Simulation summary

Crystal	Space group	System	Functional	Remark	Result
Na2SnGe2O6(OH)2	P-1	holes	HSE06 + SOC	The holes are so heavy that they may hop rather than move in bands, which the calculation assumes	maximum PF/τ at 900 K 6.4 ×10¹⁰ W/(m K² s)
hexagonal AuK5P2	P63/mmc	n-type carriers	r²SCAN + SOC	The undoped crystal's own electrons and holes change the coefficient by 10 μV/K or more up to 10¹⁸ per cm³ at 900 K, and the second set's often at heavier doping and lower temperature too. Those values hang on the gap, and on giving electrons and holes the same relaxation time. r2SCAN usually makes a gap too narrow. HSE06 gives these bands a gap of 1.23 eV	maximum PF/τ at room temperature 2.5 ×10¹⁰ W/(m K² s); maximum PF/τ at 600 K 8.6 ×10¹⁰ W/(m K² s); maximum PF/τ at 900 K 15 ×10¹⁰ W/(m K² s)
monoclinic In6Se7	P21/m	free holes	r²SCAN + SOC	The undoped crystal's own electrons and holes change the coefficient by 10 μV/K or more up to 10¹⁹ per cm³ at 300 K, up to 10¹⁹ at 600 K and up to 10²⁰ at 900 K, and the second set's often at heavier doping and lower temperature too. Those values, of which some even have their sign reversed, hang on the gap, and on giving electrons and holes the same relaxation time. r2SCAN usually makes a gap too narrow. HSE06 gives these bands a gap of 0.30 eV	maximum PF/τ at 900 K 8.5 ×10¹⁰ W/(m K² s)
rhombohedral Bi3AsTe6	R3m	free holes	HSE06 + SOC	-	maximum PF/τ at room temperature 12 ×10¹⁰ W/(m K² s); maximum PF/τ at 600 K 20 ×10¹⁰ W/(m K² s)
monoclinic AuCuTeSe3	P21/m	n-type carriers	HSE06 + SOC	-	(PF/τ)_max (600 K, abs(S) ≥ 100 μV/K) 9.6 ×10¹⁰ W/(m K² s); (PF/τ)_max (900 K, abs(S) ≥ 100 μV/K) 20 ×10¹⁰ W/(m K² s)
rhombohedral GeSb2Se4	R-3m	n-type carriers	HSE06 + SOC	-	(PF/τ)_max (600 K, abs(S) ≥ 100 μV/K) 34 ×10¹⁰ W/(m K² s)
triclinic C4H8Li2O8	P-1	free holes	HSE06 + SOC	-	maximum PF/τ at 900 K 21 ×10¹⁰ W/(m K² s)
rhombohedral Lu2O3	R-3c	free holes	HSE06 + SOC	-	maximum PF/τ at room temperature 33 ×10¹⁰ W/(m K² s); maximum PF/τ at 600 K 38 ×10¹⁰ W/(m K² s); maximum PF/τ at 900 K 37 ×10¹⁰ W/(m K² s)
monoclinic MoLiRbO4	Cc	n-type carriers	HSE06 + SOC	The electrons are so heavy that they may hop rather than move in bands, which the calculation assumes	maximum PF/τ at room temperature 9.7 ×10¹⁰ W/(m K² s); maximum PF/τ at 600 K 9.2 ×10¹⁰ W/(m K² s); maximum PF/τ at 900 K 8.0 ×10¹⁰ W/(m K² s)
monoclinic PdS2O8	C2/m	free holes	HSE06 + SOC	The holes are so heavy that they may hop rather than move in bands, which the calculation assumes	maximum PF/τ at room temperature 12 ×10¹⁰ W/(m K² s); maximum PF/τ at 600 K 20 ×10¹⁰ W/(m K² s); maximum PF/τ at 900 K 24 ×10¹⁰ W/(m K² s)
monoclinic In2Ag2SiSe6	Cc	free holes	r²SCAN + SOC	The undoped crystal's own electrons and holes change the coefficient by 10 μV/K or more up to 10¹⁸ per cm³ at 900 K, and the second set's often at heavier doping and lower temperature too. Those values hang on the gap, and on giving electrons and holes the same relaxation time. r2SCAN usually makes a gap too narrow. HSE06 gives these bands a gap of 1.41 eV	maximum PF/τ at room temperature 7.0 ×10¹⁰ W/(m K² s); maximum PF/τ at 600 K 17 ×10¹⁰ W/(m K² s); maximum PF/τ at 900 K 25 ×10¹⁰ W/(m K² s)
trigonal Ge3Te2Se	P-3m1	n-type carriers	r²SCAN + SOC	The undoped crystal's own electrons and holes change the coefficient by 10 μV/K or more up to 10¹⁸ per cm³ at 300 K, up to 10¹⁹ at 600 K and up to 10²⁰ at 900 K, and the second set's often at heavier doping and lower temperature too. Those values, of which some even have their sign reversed, hang on the gap, and on giving electrons and holes the same relaxation time. r2SCAN usually makes a gap too narrow. HSE06 gives these bands a gap of 0.29 eV	maximum PF/τ at 900 K 470 ×10¹⁰ W/(m K² s)